At the DFT (r2SCAN) level, Nb substituting for Ta in A15 Ta3Au in Pm-3n (1 in 24) shows a substitution energy of -0.12 eV. At the DFT (LDA) level, Sb substituting for Ge (Sb(Ge)) in Zn2GeO4 (zinc germanate) in R-3, No. 148 (substitution level 1/6) (remark: doubtful: it includes the strain energy of another functional's geometry) shows a substitution energy of 2.54 eV. According to DFT (r2SCAN), Sb substituting for Sn (Sb(Sn)) (next to 3 S, 2 Se and 1 Te) in ordered SnS0.75Se0.5Te0.75 in Cm, No. 8 (substitution level 1/8) has a substitution energy of 0.85 eV. According to SevenNet-0 (machine-learned potential), Re substituting for Sn in kesterite Cu2ZnSnSe4 in I-4 (1 in 5) has a substitution energy of 1.60 eV. At the DFT (r2SCAN) level, Mg substituting for Zn (Mg(Zn)) in Au3Ag2Zn2 in C2/m, No. 12 (substitution level 1/8) shows a substitution energy of -0.77 eV. At the N12 level, Si substituting for Al (Si(Al)) in Fe7Al in I4/mmm, No. 139 (substitution level 1/4) (remark: doubtful: it includes the strain energy of another functional's geometry) shows a substitution energy of -0.82 eV. At the r²SCAN+rVV10 level, Ti substituting for In (Ti(In)) in β-W-type Nb3In (substitution level 1/8) shows a substitution energy of -0.27 eV. At the DFT-PBEsol level, vanadium at a substitutional site in Al (aluminum) in I4/mmm, No. 139 (substitution level 1/36) shows a substitution energy of -0.47 eV. At the optPBE-vdW level, Sn substituting for Al (Sn(Al)) in HfRhAl in Pnma, No. 62 (substitution level 1/8) (remark: doubtful: it includes the strain energy of another functional's geometry) shows a substitution energy of 0.98 eV. At the BLYP level, Re substituting for Al (Re(Al)) in chalcopyrite copper aluminum telluride (substitution level 1/8) shows a substitution energy of 4.34 eV. At the DFT (r2SCAN) level, Zn substituting for Ga (Zn(Ga)) in Ga2SiS in I-42d, No. 122 (substitution level 1/20) shows a substitution energy of 0.79 eV. At the DFT-PBEsol level, vanadium substituting for Mo (next to 8 W) in TaW3Mo4 in Pmmm, No. 47 (substitution level 1/16) shows a substitution energy of -0.25 eV. According to DFT (LDA), W substituting for Re (W(Re)) in K4Re2OCl10 in Fmmm, No. 69 (substitution level 1/4) (remark: not the ground state; doubtful: it includes the strain energy of another functional's geometry) has a substitution energy of -1.12 eV. According to DFT (r2SCAN), Cd substituting for Al (Cd(Al)) in Zr3Ta2AlC2 in P3m1, No. 156 (substitution level 1/4) has a substitution energy of 0.97 eV. At the DFT-PBEsol level, P substituting for B (P(B)) in MgRh2PtB in P4/mmm, No. 123 (substitution level 1/8) shows a substitution energy of 0.59 eV. At the DFT-PBEsol level, Cu substituting for Si (Cu(Si)) in magnesium metasilicate ilmenite (substitution level 1/8) shows a substitution energy of 8.25 eV. At the DFT-PBEsol level, Co substituting for Pd (Co(Pd)) in Y3Pd2Zn in P4/mmm, No. 123 (substitution level 1/8) shows a substitution energy of 1.58 eV. At the DFT-PBEsol level, Ni substituting for Pt (Ni(Pt)) in PtAl8 in I4/mmm, No. 139 (substitution level 1/8) shows a substitution energy of 1.10 eV. According to hybrid DFT (HSE06), Sr substituting for K (Sr(K)) in K2Pt in Fm-3m, No. 225 (substitution level 1/16) has a substitution energy of -0.75 eV. At the PET-OMat-S (machine-learned potential) level, N substituting for B (N(B)) (site 4 of 4) in B3Si in Imma, No. 74 (substitution level 1/24) shows a substitution energy of 1.89 eV. At the r²SCAN+rVV10 level, Nb substituting for Ta in TiTaCo2Al4 in Pmm2 (1 in 4) shows a substitution energy of -0.23 eV. According to DFT (LDA), B substituting for Si (B(Si)) in orthorhombic magnesium silicon nitride (substitution level 1/8) (remark: doubtful: it includes the strain energy of another functional's geometry) has a substitution energy of 3.66 eV. According to PET-OMat-S (machine-learned potential), Ag substituting for Cu (Ag(Cu)) (4-fold site) in MgCu5O8 in I-4m2, No. 119 (substitution level 1/10) (remark: not the ground state) has a substitution energy of 1.30 eV. At the MS1 level, P substituting for Te (P(Te)) (site 1 of 4) in Sn5Te7 in P-3m1, No. 164 (substitution level 1/21) (remark: doubtful: it includes the strain energy of another functional's geometry) shows a substitution energy of 0.95 eV.